Calculated properties

Calculations on GaCoSc₂ (#123) with r²SCAN+rVV10 yield an electronic DOS in a window of about ±0.2 eV centered on the Fermi energy of 0.455 states/eV per atom, an average Fermi velocity of 4.445 10⁵ m/s, a spin polarisation near the Fermi level of 16.53 % and a highest spin moment of any atom of 1.459 Bohr magnetons.
With r²SCAN+D3(BJ), we obtain for Pt₂VHfSe₈ (#10) (FM state) a formation energy per atom of -0.73 eV per atom.
With DFT (PBEsol), we obtain for Mo₃AsP₂ (#155) (R32 configuration, 42% heteroatomic pairs) a formation energy per atom of -0.60 eV per atom.
With HSE06 hybrid DFT, we obtain for Zn₄Mg₂Se₅Te (#8) (biaxially strained by +1% in the (100) plane) a volume per atom of 25.5 Å^3/atom.
With MACE-MPA-0 (machine-learned potential), we obtain for AlInS₃ (#161) a volume per atom of 19.8 Å^3/atom.
With PET-OMAD-S (machine-learned potential), we obtain for InAl₂PtSr₃Ge₂ (#38) a bulk modulus B_0 of 59 GPa.
With HSE06 hybrid DFT, we obtain for Bi₂ScSe₄ (#166) (remark: doubtful: it includes the strain energy of another functional's geometry) a formation energy per atom of -0.76 eV per atom.
Calculations on chalcopyrite CuBSe₂ (biaxially strained by -3% in the (001) plane) with PET-MAD-S 1.6+D3(BJ) (machine-learned potential) yield a strain energy of 13.79 meV atom⁻¹ and a mean in-plane stress σ_∥ (positive = tensile) of -4.572 GPa.
With DFT (PBEsol), we obtain for VZr₂HfN₄ (#8) (-1.5% [100] uniaxial strain) an electronic DOS in a window of about ±0.4 eV centered on the Fermi energy of 0.402 states/eV per atom, a highest spin moment of any atom of 0.919 Bohr magnetons, a strain energy of 3.047 meV atom⁻¹ and a uniaxial normal stress (compression negative) of -5.664 GPa.
Calculations on Ge₄RuP₄ (#1) with MVS yield an orientationally averaged effective hole mass (harmonic average) of 0.983 m_0.
With AM05, we obtain for Rh2MnGa (Fm-3m) a volume per atom of 13.2 Å^3/atom.
With HISS, we obtain for TiTa₃O₈ (#121) a highest spin moment of any atom of 0.862 Bohr magnetons.